Simulation summary

We ran LAK on Al on Pt's site in a stack of amorphous HfO2 between Pt(111) electrodes (in the electrode's outer plane at interface 1, at a site bonded to 1 O + 9 Pt, 9.9×10¹³ per cm²) (remark: one site in one model; run without spin; not checked against measurements) and found that its formation energy at the electrode's Fermi level (against fcc Al and fcc Pt) is -2.86 eV. When Na_{i} in 4H-SiC (in the lowest form on its migration path) is calculated with DFT-r2SCAN (remark: not checked against measurements), the ΔV_rel (q = +1, EF = EV) is 11.4 Å³ and the charge-state +1 relaxation volume, Fermi level pinned to the conduction band edge is 11.8 Å³. We ran DFT-r2SCAN on a Zn atom (bonded to 4 O; 3.43 Å from the defect) at an O vacancy (charge +2; the missing O was bonded to 1 In, 1 Ga and 1 Zn; nearest metals Ga at 1.8 Å, Zn at 1.8 Å, In at 2.2 Å, Zn at 2.8 Å and Zn at 3.3 Å) in low-density amorphous structure of InGaZnO4 at 5.53 grams per cubic centimetre (remark: such values missed their lab check; a learned potential made the glass) and found that its C_Q(⁶⁷Zn) is 33.5 MHz and its EFG tensor asymmetry is 0.41. We ran r²SCAN with semicore states on a Ga atom (bonded to 5 O at 1.85 to 2.09 Å) in a-In–Ga–Zn–O with cation ratio In:Ga:Zn = 1:2:1 (defect-free, quenched sample 3) (remark: such values missed their lab check; a learned potential made the glass) and found that its nuclear quadrupole coupling constant C_Q of ⁷¹Ga is 17.3 MHz. When Ir_{Si} in Si-I (in its lowest form at each charge) is calculated with DFT-HSE06 (remark: the spin is unsure), the defect level E(0/-1) − Ev, hydrostatic strain with ΔV/V₀ = -1.5% is 0.916 eV, the defect level E(0/-1) − Ev, hydrostatic strain with ΔV/V₀ = +1.5% is 0.939 eV, the defect level (0/-1) above Ev with -2% biaxial strain in the (001) plane, in the energetically preferred orientation is 0.732 eV, the defect level (0/-1) above Ev with +2% biaxial strain in the (001) plane, in the energetically preferred orientation is 0.704 eV and the Fermi level above EV at which the stable charge state changes between 0 and -1, for the lowest-energy defect orientation at -1% strain under uniaxial stress along [110] is 0.830 eV. We ran LAK on r²SCAN geometries on an O atom (bonded to 2 In and 1 Zn; to 3 In and 1 Zn without the defect; 2.79 Å from the defect) at an O vacancy (charge 0; the missing O was bonded to 3 In and 1 Ga; nearest metals Ga at 1.8 Å, In at 2.0 Å, In at 2.4 Å, In at 2.5 Å and Ga at 3.5 Å) in a-In–Ga–Zn–O with cation ratio In:Ga:Zn = 2:1:2 (remark: such values missed their lab check; a learned potential made the glass) and found that its ¹⁷O NMR quadrupolar coupling parameter C_Q is 3.74 MHz. When an ordered monolayer of the silanetriol C12H25F3O3Si (O-H* + R-Si(OH)3 → O-Si(OH)2R* + H2O, R = 12,12,12-trifluorododecyl) on α-cristobalite SiO2(101) slab with a single-silanol surface coverage of 4.9 per nm² is calculated with rev-vdW-DF2 (remark: not checked against measurements; the silanes aren't cross-linked; a small difference, which magnifies errors), the grafting energy per additional molecule between grafting densities of 2.45 and 4.90 nm⁻² (negative = favourable) is -1.5 eV. We ran DFT-HSE06 on an O vacancy in amorphous In-Ga-Zn oxide (In:Ga:Zn = 2:3:1) (174-atom sample no. 5, Fermi level at the conduction band minimum, against ½O2) (remark: a learned potential made the glass; not checked against measurements) and found that its formation energy of the most favorable site in the +2 charge state is 2.09 eV and its formation energy of the most favorable site in the 0 charge state is 2.71 eV. When interstitial H next to interstitial O in alpha-Al2O3 [R-3c] (charge +1, C1 symmetry, local vibrational mode: the 2nd highest of 4, a bend or wag of H across its bond to O) is calculated with DFT-r2SCAN, the harmonic frequency is 1576 cm-1, the harmonic vibrational frequency (80-site supercell, single k-point) is 1585 cm-1 and the harmonic LVM frequency ω after D-for-H substitution at the defect is 1130 cm-1. We ran r²SCAN with HSE06 band edges on B_{P} in cubic GaP (with the pure elements as reservoirs) (remark: not checked against measurements) and found that its formation energy with the Fermi level at midgap is 2.43 eV and its energetically most favorable charge state, Fermi level halfway between VBM and CBM is -2 e. We ran optB88-vdW//r²SCAN+rVV10 on the reaction O-H* + Hf(MeCp)2Me2 → O-Hf(MeCp)Me2* + MeCpH (Hf(MeCp)2Me2 = dimethylbis(methylcyclopentadienyl)hafnium) at a full inhibitor layer of butanethiol (bound by BuSH + OH* → C4H9S* + H2O; 3.3 per nm²), less one molecule per cell, on amorphous HfO2 with 6.7 OH per nm² (1.19 nm² cell) (remark: not checked against measurements; one patch of a glass that a learned potential made; the separated products may be too high) and found that its ΔE_rxn (separated reactants → separated products) is -0.68 eV. When the gas-phase dissociation MoCl5(OMe2) → MoCl4(OMe2) + Cl is calculated with B2GP-PLYP-D3(BJ)//ωB97X-D3(BJ) (remark: not checked against measurements), the D_0 is 1.95 eV. When Al_{i} in zinc-blende GaAs [F-43m, no. 216] (charge +1) is calculated with DFT-r2SCAN, the on-site force constant of Al along the softest direction is 7.6 eV/Å², the on-site IFC of Al (intermediate axis) is 7.6 eV/Å² and the on-site force constant of Al along the stiffest direction is 12.2 eV/Å². We ran DFT-r2SCAN on Ti_{Ta} in TaC (tantalum carbide) [Fm-3m, no. 225] (rich limits set by the pure elements or spontaneous vacancies, ignoring other compounds) (remark: not checked against measurements) and found that its defect formation energy of dissolved Ti, Ta-rich chemical potentials, bulk Ti reference is -1.94 eV and its defect formation energy of dissolved Ti, C-rich chemical potentials, bulk Ti reference is -2.57 eV. We ran DFT-PBEsol on Hf on Ir's site at the 1/2⟨110⟩ 60° dislocation in Ir [Fm-3m] (Burgers vector 1/2⟨110⟩, line along ⟨110⟩, glide plane (111), one defect per 8.1 Å of line) and found that its Hf nearest-neighbour distance in bulk is 2.7 Å and its Löwdin charge of Hf in the bulk is -0.12 e. When the etch step (*Ge)(*Si)SiCl2 → the surface without it + SiCl2(g) (SiCl2 leaving; once the site has reacted with 1 HCl) on Si0.5Ge0.5(100)-(2×1), with one Cl on each dimer atom (1.22 nm² cell) is calculated with transition-state theory on RPBE//r²SCAN+rVV10 (remark: r2SCAN+rVV10 missed its lab check on barriers; a lower path may exist; includes the strain of a crowded layer; one random arrangement of the alloy; the products lie above the transition state; the saddle may be that of another motion), the log10[k(25 °C)/s⁻¹] for crossing the barrier is -10.8, the log10[k(250 °C)/s⁻¹] for crossing the barrier is -0.2 and the log10[k(600 °C)/s⁻¹] for crossing the barrier is 5.4. When a freestanding 1.1 nm (100) film of CoSi (cobalt silicide) [P213, no. 198] (20 atomic layers, both faces Co/Si-terminated and cut 0.87 Å above the next Co/Si layer, with 5.2 F atoms/nm² adsorbed in an ordered layer on the top face) is calculated with PBEsol on rescaled r²SCAN geometries (remark: functionals differ widely on its moments), the DOS(EF) normalised by the number of atoms in the conductor is 0.555 states/(eV atom). When a substrate-free film of 10 cation planes cut parallel to (110) from a halite-type MgO crystal (Fm-3m) (2×2 cell, with 1 NH3 taken up on each face per 50 Å² cell) is calculated with r²SCAN+rVV10 (remark: not checked against measurements; sensitive to the arrangement of H; the k-mesh can miss a band edge), the average bulk-based EA of the two surfaces is 0.01 eV. When gaseous AsH2(NHMe) (name: (methylamino)arsine) is calculated with B2GP-PLYP-D3(BJ)//ωB97X-D3(BJ) (remark: not checked against measurements), the vertical ionisation energy (VIE) is 9.14 eV and the adiabatic IP is 8.20 eV. We ran r²SCAN+rVV10 on a free-standing (111) film of 8 cation layers cut from polar orthorhombic (Pca21) ZrO2 (polar axis c, in-plane lattice relaxed, with areas as cut, bare) (remark: this method missed its lab check) and found that its Δd_7,8/d_bulk (cation layers counted from the positive-polarization face) is 0.6 %. We ran r²SCAN+rVV10 on the reaction Hf(NEtMe)4 → Hf(NEtMe)3* + NEtMe* (Hf(NEtMe)4 = tetrakis(ethylmethylamido)hafnium) at a full inhibitor layer of ethanol (bound by EtOH → C2H5O* + ½ H2; 5.7 per nm²), less one molecule per cell, on clean (0001) surface of ruthenium (1.57 nm² cell) (remark: not checked against measurements; from a constrained structure, not a true saddle; the inhibitors move aside, over an unknown barrier) and found that its transition-state energy relative to the separated reactants is 0.19 eV, its surface reaction barrier starting from the adsorbed state is 0.98 eV and its shift of the transition-state energy by the inhibitor, inhibited less uninhibited surface, each at its best site is 3.27 eV. When a Ti atom (bonded to 2 O at 1.93 to 2.21 Å and 4 N at 2.02 to 2.25 Å; bonded to the added O; in the electrode's outer plane) at O on N's site (in the electrode's outer plane) in a stack of monoclinic HfO2(010) slab contacted on both sides by TiN(001), with a surplus of 3.7 O atoms nm⁻² is calculated with r²SCAN ΔSCF (remark: atoms' shifts narrowly missed their lab check; one small model of the interface), the Ti 2p CLS vs. the same atom with the defect absent is 0.02 eV. When the H_{i}–v_{O} complex in rutile TiO2 [P42/mnm, no. 136] (charge +1, C2v symmetry, atom: the defect's H, with 3 Ti and 1 O as neighbours) is calculated with DFT-r2SCAN (remark: the perfect host has unstable modes in r2SCAN; the H fills the vacancy), the largest eigenvalue of the on-site force-constant matrix (all other atoms held fixed) is 4.79 eV/Å², the on-site force constant along the intermediate principal axis (all other atoms fixed) is 3.53 eV/Å², the smallest eigenvalue of the on-site force-constant matrix with all other atoms held fixed is 2.28 eV/Å² and the H − D isotopic difference in harmonic zero-point vibrational energy (ZPVE) is 52 meV. When the (011) facet of Rh2Si (rhodium silicide) [Pnma, no. 62] (outer planes as cut: Rh2/Rh2/Rh2/Rh2 at depths of 0.0/0.9/1.3/2.2 Å, axes: 5.5 × 3.9 × 7.4 Å) is calculated with rev-vdW-DF2 (remark: not checked against measurements), the work function is 4.71 eV. When the gas-phase reaction Hf(CH3O)(MeCp)2(CH3) + SiH(NH2)3 → HfH(CH3O)(MeCp)2 + Si(CH3)(NH2)3 (second reactant: a molecular model of a hydride on nitride; surface modeled: silicon nitride) is calculated with ωB97X-D3(BJ), the Δ‡S at 298 K and 1 bar (singlet PES, referenced to separated reactants) is -213.4 J/(mol K) and the ZPE correction to the singlet barrier height measured from the isolated reactants is 11.3 kJ mol⁻¹. When an In atom (neighbours O at 2.11, 2.13, 2.21, 2.22, 2.39 and 2.40 Å; nearest metal Ga at 3.10 Å) in a-In–Ga–Zn–O with cation ratio In:Ga:Zn = 2:2:1 (defect-free, quenched sample 3) is calculated with HSE06 ΔSCF on r²SCAN geometries (remark: not checked against measurements; a learned potential made the glass), the In 3d core-level shift (CLS) from the mean In binding energy in the pristine film is 0.25 eV. When gaseous Ti2(OiPr)4Cl4 in the saturated vapor over solid Ti2(OiPr)4Cl4 (molecular crystal, space group P21/c, 2 formula units per primitive cell) is calculated with rev-vdW-DF2 (remark: this method missed its lab check on differences between like compounds; melting and decomposition are ignored; this method overstates metal-organics' vapor pressures, on average over tenfold; a very soft mode may overstate the entropy and pressure; this functional's sublimation energies depend on the pseudopotentials), the mole fraction at the temperature giving a vapor pressure of 1 Torr is 2.2e-07. When the gas-phase reaction SiHMe(OEt)2 + HF → SiHF(OEt)2 + CH4 is calculated with CCSD(T)//PBE0-D3(BJ) (remark: not checked against measurements; the barrier from the reactants' complex may be much higher), the single-step enthalpy of the transition state relative to separated reactants at 298 K is 138.7 kJ mol⁻¹. We ran r²SCAN-D4//ωB97X-D3(BJ) on the product complex of the gas-phase protolysis Rh(Me-amd)(CO)2 + HCl → RhCl(CO)2 + HMe-amd (singlet; HMe-amd: N,N'-dimethylacetamidine, Me-amd: N,N'-dimethylacetamidinate) (remark: not checked against measurements) and found that its relative enthalpy ΔH at 298 K (isolated reactants taken as zero) is -131.5 kJ mol⁻¹. We ran HSE06+rVV10 on r²SCAN+rVV10 geometries on Nb single atom + V_S(top) in free-standing 1H-WS2 monolayer (remark: the same calculation in r2SCAN+rVV10 missed its lab check) and found that its binding strength at the deepest site, measured from the isolated atom (positive if bound) is 5.48 eV, its ETS − E_free atom for penetration through the sheet is -0.52 eV, its most favorable site energy, adatom on the perfect sheet as reference is -3.38 eV and its transition-state energy of through-layer migration, adatom on the pristine layer as reference is 1.58 eV. When a near-interface Si dangling bond with three N back-bonds at Si3N4 on both polar faces of GaN (1.0 Å into the amorphous Si3N4 from interface 2, the N face, (000-1), of GaN against Si3N4, total charge 0, reaction: Si-H + NH3 → Si-NH2 + H2) is calculated with HISS (remark: one path at one site in one model; not checked against measurements), the ETS − EIS is 2.29 eV, the reverse barrier is 1.32 eV and the ΔE = E_final − E_initial is 0.97 eV. We ran LC-ωPBE-D3(BJ)/SMD//B3LYP-D4 on the aqueous HF + HCl etch step that breaks the Si-O bond of the SiO2 model cluster SiF3-OSiH3 (3 further explicit waters, etchant at 1 mol/L, its parts already together, associative path) (remark: this method missed its lab check; in ωB97M-V/SMD it lies below a neighboring minimum, so is no barrier from that side) and found that its free energy of the hydrogen-transfer transition state TS2 with respect to the isolated reactants at 25 °C is 31.7 kJ mol⁻¹ and its ΔG(isolated reactants → TS3) at 25 °C with the Si-O bond forming in TS3 is 34.5 kJ mol⁻¹.